Computed values

We ran HSE06 on substitutional C at the Si site near the interface between SiO₂ and the polar faces of 4H-SiC (0.9 Å into the amorphous SiO2 from interface 2, the C face, (000-1), of 4H-SiC against SiO2, at a site bonded to 1 C + 3 O) (remark: one site in one model; one charge is only metastable; this method missed its lab check) and found that its Fermi level above the 4H-SiC VBM at which charge states 0 and -1 have equal formation energy is 5.10 eV, its ε(0/-1) relative to the conduction band minimum of 4H-SiC, measured downward is -1.97 eV, its (0/-1) charge transition level above the a-SiO₂ VBM is 7.42 eV, its trap depth below the conduction band of amorphous SiO₂, 0/-1 transition is 0.06 eV, its Fermi level above the 4H-SiC VBM at which charge states 0 and -2 have equal formation energy is 4.47 eV and its ε(0/-2) relative to the conduction band minimum of 4H-SiC, measured downward is -1.34 eV.